Simulation summary

When In<sub>2</sub>La<sub>2</sub>Si (space group Cmcm, No. 63) is calculated with r²SCAN, the plasma frequency is 2.80 eV, the rms Fermi velocity is 4.54 ×10⁵ m/s, the resistivity times mean free path is 30.1 ×10⁻¹⁶ Ω m², the lowest plasma frequency is 1.80 eV, the highest plasma frequency is 3.89 eV and the resistivity times mean free path along best axis is 15.8 ×10⁻¹⁶ Ω m².

We ran r²SCAN on Ag<sub>5</sub>Hf<sub>3</sub> (space group P4/mmm, No. 123) and found that its plasma frequency is 3.59 eV, its rms Fermi velocity is 3.87 ×10⁵ m/s, its resistivity times mean free path is 16.9 ×10⁻¹⁶ Ω m², its lowest plasma frequency is 3.58 eV, its highest plasma frequency is 3.59 eV and its resistivity times mean free path along best axis is 16.6 ×10⁻¹⁶ Ω m².

We ran r²SCAN on Sr2YPtO6 (space group P21/c) and found that its plasma frequency is 1.35 eV, its rms Fermi velocity is 1.47 ×10⁵ m/s, its resistivity times mean free path is 42.4 ×10⁻¹⁶ Ω m², its lowest plasma frequency is 1.26 eV, its highest plasma frequency is 1.44 eV and its resistivity times mean free path along best axis is 37.7 ×10⁻¹⁶ Ω m².

We ran r²SCAN on Sn<sub>2</sub>Rh<sub>2</sub>Ti (space group Pmmn, No. 59) and found that its plasma frequency is 2.74 eV, its rms Fermi velocity is 3.69 ×10⁵ m/s, its resistivity times mean free path is 26.4 ×10⁻¹⁶ Ω m², its lowest plasma frequency is 1.31 eV, its highest plasma frequency is 3.25 eV and its resistivity times mean free path along best axis is 18.9 ×10⁻¹⁶ Ω m².

When Ba3Mg2Al7 (space group R-3m) is calculated with r²SCAN, the plasma frequency is 4.20 eV, the rms Fermi velocity is 6.49 ×10⁵ m/s, the resistivity times mean free path is 18.7 ×10⁻¹⁶ Ω m², the lowest plasma frequency is 3.82 eV, the highest plasma frequency is 4.38 eV and the resistivity times mean free path along best axis is 16.8 ×10⁻¹⁶ Ω m².

We ran r²SCAN on Ga<sub>4</sub>Pd<sub>6</sub>La (space group P-6m2, No. 187) and found that its plasma frequency is 3.85 eV, its rms Fermi velocity is 4.60 ×10⁵ m/s, its resistivity times mean free path is 16.5 ×10⁻¹⁶ Ω m², its lowest plasma frequency is 3.51 eV, its highest plasma frequency is 4.46 eV and its resistivity times mean free path along best axis is 12.2 ×10⁻¹⁶ Ω m².

We ran r²SCAN on Pt<sub>2</sub>PdHf (space group P4/mmm, No. 123) and found that its plasma frequency is 2.51 eV, its rms Fermi velocity is 6.87 ×10⁵ m/s, its resistivity times mean free path is 63.3 ×10⁻¹⁶ Ω m², its lowest plasma frequency is 2.46 eV, its highest plasma frequency is 2.59 eV and its resistivity times mean free path along best axis is 56.0 ×10⁻¹⁶ Ω m².

When Pt<sub>9</sub>Mn<sub>2</sub>Hf (space group P4/mmm, No. 123) is calculated with r²SCAN, the plasma frequency is 4.26 eV, the rms Fermi velocity is 3.84 ×10⁵ m/s, the resistivity times mean free path is 11.8 ×10⁻¹⁶ Ω m², the lowest plasma frequency is 3.83 eV, the highest plasma frequency is 4.46 eV and the resistivity times mean free path along best axis is 10.8 ×10⁻¹⁶ Ω m².

When Ga<sub>2</sub>Rh<sub>2</sub>MgSc (space group P-3m1, No. 164) is calculated with r²SCAN, the plasma frequency is 4.11 eV, the rms Fermi velocity is 6.45 ×10⁵ m/s, the resistivity times mean free path is 19.2 ×10⁻¹⁶ Ω m², the lowest plasma frequency is 3.22 eV, the highest plasma frequency is 4.49 eV and the resistivity times mean free path along best axis is 16.3 ×10⁻¹⁶ Ω m².

When Al<sub>3</sub>Au<sub>2</sub>Sr (space group C2/m, No. 12) is calculated with r²SCAN, the plasma frequency is 4.46 eV, the rms Fermi velocity is 6.16 ×10⁵ m/s, the resistivity times mean free path is 16.5 ×10⁻¹⁶ Ω m², the lowest plasma frequency is 3.25 eV, the highest plasma frequency is 5.54 eV and the resistivity times mean free path along best axis is 11.7 ×10⁻¹⁶ Ω m².

We ran r²SCAN on Pt<sub>5</sub>Pu (space group F-43m, No. 216) and found that its plasma frequency is 3.13 eV, its rms Fermi velocity is 2.83 ×10⁵ m/s and its resistivity times mean free path is 16.4 ×10⁻¹⁶ Ω m².

When AsTeSe3 (space group P21/m) is calculated with r²SCAN+rVV10, the plasma frequency is 2.13 eV, the rms Fermi velocity is 4.89 ×10⁵ m/s, the resistivity times mean free path is 57.2 ×10⁻¹⁶ Ω m², the lowest plasma frequency is 0.67 eV, the highest plasma frequency is 2.83 eV and the resistivity times mean free path along best axis is 38.6 ×10⁻¹⁶ Ω m².

When Co<sub>2</sub>LaGe (space group P6<sub>3</sub>/mmc, No. 194) is calculated with r²SCAN, the plasma frequency is 3.99 eV, the rms Fermi velocity is 3.68 ×10⁵ m/s, the resistivity times mean free path is 13.6 ×10⁻¹⁶ Ω m², the lowest plasma frequency is 3.63 eV, the highest plasma frequency is 4.17 eV and the resistivity times mean free path along best axis is 12.6 ×10⁻¹⁶ Ω m².

We ran r²SCAN on BiAu<sub>5</sub>Mg (space group P4/mmm, No. 123) and found that its plasma frequency is 6.29 eV, its rms Fermi velocity is 9.93 ×10⁵ m/s, its resistivity times mean free path is 13.1 ×10⁻¹⁶ Ω m², its lowest plasma frequency is 6.03 eV, its highest plasma frequency is 6.41 eV and its resistivity times mean free path along best axis is 12.5 ×10⁻¹⁶ Ω m².

When Pd<sub>6</sub>YP<sub>4</sub> (space group P-6m2, No. 187) is calculated with r²SCAN, the plasma frequency is 3.00 eV, the rms Fermi velocity is 4.20 ×10⁵ m/s, the resistivity times mean free path is 25.1 ×10⁻¹⁶ Ω m², the lowest plasma frequency is 2.58 eV, the highest plasma frequency is 3.71 eV and the resistivity times mean free path along best axis is 17.2 ×10⁻¹⁶ Ω m².

When Mg<sub>3</sub>Y<sub>4</sub> (space group P6/mmm, No. 191) is calculated with r²SCAN, the plasma frequency is 3.62 eV, the rms Fermi velocity is 3.08 ×10⁵ m/s, the resistivity times mean free path is 12.5 ×10⁻¹⁶ Ω m², the lowest plasma frequency is 2.92 eV, the highest plasma frequency is 3.92 eV and the resistivity times mean free path along best axis is 11.3 ×10⁻¹⁶ Ω m².

We ran r²SCAN on FeZr<sub>6</sub>Ge<sub>2</sub> (space group P-62m, No. 189) and found that its plasma frequency is 2.68 eV, its rms Fermi velocity is 2.59 ×10⁵ m/s, its resistivity times mean free path is 20.0 ×10⁻¹⁶ Ω m², its lowest plasma frequency is 2.12 eV, its highest plasma frequency is 3.53 eV and its resistivity times mean free path along best axis is 12.0 ×10⁻¹⁶ Ω m².

We ran r²SCAN on ZrGaSe (space group I4/mmm, No. 139) and found that its plasma frequency is 4.52 eV, its rms Fermi velocity is 6.22 ×10⁵ m/s, its resistivity times mean free path is 16.6 ×10⁻¹⁶ Ω m², its lowest plasma frequency is 2.39 eV, its highest plasma frequency is 5.28 eV and its resistivity times mean free path along best axis is 12.9 ×10⁻¹⁶ Ω m².

When Tl<sub>2</sub>Cs<sub>2</sub>Sb (space group C2/c, No. 15) is calculated with r²SCAN+rVV10, the plasma frequency is 0.27 eV, the rms Fermi velocity is 1.57 ×10⁵ m/s, the lowest plasma frequency is 0.19 eV, the highest plasma frequency is 0.34 eV and the resistivity times mean free path along best axis is 787 ×10⁻¹⁶ Ω m².

When Ni<sub>3</sub>La<sub>3</sub>Ge<sub>2</sub> (space group Cmcm, No. 63) is calculated with r²SCAN, the plasma frequency is 1.95 eV, the rms Fermi velocity is 2.36 ×10⁵ m/s, the resistivity times mean free path is 33.2 ×10⁻¹⁶ Ω m², the lowest plasma frequency is 1.53 eV, the highest plasma frequency is 2.47 eV and the resistivity times mean free path along best axis is 22.0 ×10⁻¹⁶ Ω m².

When Na2PdIn8 (space group P4/mmm) is calculated with r²SCAN, the plasma frequency is 6.20 eV, the rms Fermi velocity is 10.1 ×10⁵ m/s, the resistivity times mean free path is 13.5 ×10⁻¹⁶ Ω m², the lowest plasma frequency is 5.25 eV, the highest plasma frequency is 6.63 eV and the resistivity times mean free path along best axis is 12.1 ×10⁻¹⁶ Ω m².

When GaPd<sub>6</sub>Ge (space group P4/mmm, No. 123) is calculated with r²SCAN, the plasma frequency is 3.69 eV, the rms Fermi velocity is 3.27 ×10⁵ m/s, the resistivity times mean free path is 13.2 ×10⁻¹⁶ Ω m², the lowest plasma frequency is 3.58 eV, the highest plasma frequency is 3.74 eV and the resistivity times mean free path along best axis is 13.1 ×10⁻¹⁶ Ω m².

We ran r²SCAN on ZnCu<sub>6</sub>Pd<sub>5</sub> (space group Immm, No. 71) and found that its plasma frequency is 5.50 eV, its rms Fermi velocity is 7.21 ×10⁵ m/s, its resistivity times mean free path is 12.4 ×10⁻¹⁶ Ω m², its lowest plasma frequency is 5.19 eV, its highest plasma frequency is 5.91 eV and its resistivity times mean free path along best axis is 10.9 ×10⁻¹⁶ Ω m².

When AlAu<sub>5</sub>Sr (space group I-4m2, No. 119) is calculated with r²SCAN, the plasma frequency is 4.46 eV, the rms Fermi velocity is 6.84 ×10⁵ m/s, the resistivity times mean free path is 19.8 ×10⁻¹⁶ Ω m², the lowest plasma frequency is 4.43 eV, the highest plasma frequency is 4.53 eV and the resistivity times mean free path along best axis is 19.8 ×10⁻¹⁶ Ω m².

When Zn<sub>2</sub>PtLa<sub>5</sub> (space group Pbam, No. 55) is calculated with r²SCAN, the plasma frequency is 2.19 eV, the rms Fermi velocity is 2.44 ×10⁵ m/s, the resistivity times mean free path is 26.4 ×10⁻¹⁶ Ω m², the lowest plasma frequency is 2.09 eV, the highest plasma frequency is 2.29 eV and the resistivity times mean free path along best axis is 23.9 ×10⁻¹⁶ Ω m².

We ran r²SCAN on SnZrSc<sub>6</sub> (space group P4/mmm, No. 123) and found that its plasma frequency is 1.95 eV, its rms Fermi velocity is 2.13 ×10⁵ m/s, its resistivity times mean free path is 31.2 ×10⁻¹⁶ Ω m², its lowest plasma frequency is 1.54 eV, its highest plasma frequency is 2.58 eV and its resistivity times mean free path along best axis is 20.3 ×10⁻¹⁶ Ω m².

We ran r²SCAN on BiIn<sub>3</sub>Ti<sub>12</sub> (space group Pmmm, No. 47) and found that its plasma frequency is 2.26 eV, its rms Fermi velocity is 2.19 ×10⁵ m/s, its resistivity times mean free path is 22.5 ×10⁻¹⁶ Ω m², its lowest plasma frequency is 2.22 eV, its highest plasma frequency is 2.31 eV and its resistivity times mean free path along best axis is 21.1 ×10⁻¹⁶ Ω m².

We ran r²SCAN on Ru7IrO16 (space group Immm) and found that its plasma frequency is 2.25 eV, its rms Fermi velocity is 2.43 ×10⁵ m/s, its resistivity times mean free path is 26.5 ×10⁻¹⁶ Ω m², its lowest plasma frequency is 2.23 eV, its highest plasma frequency is 2.27 eV and its resistivity times mean free path along best axis is 24.9 ×10⁻¹⁶ Ω m².

We ran r²SCAN on Fe<sub>8</sub>Nb<sub>3</sub>Ti (space group R3m, No. 160) and found that its plasma frequency is 3.14 eV, its rms Fermi velocity is 2.40 ×10⁵ m/s, its resistivity times mean free path is 14.0 ×10⁻¹⁶ Ω m², its lowest plasma frequency is 2.87 eV, its highest plasma frequency is 3.27 eV and its resistivity times mean free path along best axis is 12.9 ×10⁻¹⁶ Ω m².

When Ga<sub>8</sub>PtMg<sub>2</sub> (space group P4/mmm, No. 123) is calculated with r²SCAN, the plasma frequency is 6.96 eV, the rms Fermi velocity is 9.86 ×10⁵ m/s, the resistivity times mean free path is 10.6 ×10⁻¹⁶ Ω m², the lowest plasma frequency is 6.49 eV, the highest plasma frequency is 7.19 eV and the resistivity times mean free path along best axis is 10.2 ×10⁻¹⁶ Ω m².

We ran r²SCAN on Zn<sub>2</sub>La<sub>3</sub>Ge<sub>4</sub> (space group C2/m, No. 12) and found that its plasma frequency is 2.44 eV, its rms Fermi velocity is 4.03 ×10⁵ m/s, its resistivity times mean free path is 36.5 ×10⁻¹⁶ Ω m², its lowest plasma frequency is 1.90 eV, its highest plasma frequency is 2.83 eV and its resistivity times mean free path along best axis is 30.9 ×10⁻¹⁶ Ω m².

We ran r²SCAN on InPd<sub>6</sub>Te<sub>2</sub> (space group P-62m, No. 189) and found that its plasma frequency is 3.40 eV, its rms Fermi velocity is 4.65 ×10⁵ m/s, its resistivity times mean free path is 21.4 ×10⁻¹⁶ Ω m², its lowest plasma frequency is 3.11 eV, its highest plasma frequency is 3.93 eV and its resistivity times mean free path along best axis is 15.8 ×10⁻¹⁶ Ω m².